Computed values

KCr2F6 in Fdd2, ion: K, by: vacancy, directions: 1 by a learned potential (on structures that it relaxed and DFT didn't) => MLIP energy barrier for potassium migration via the vacancy mechanism 0.78 eV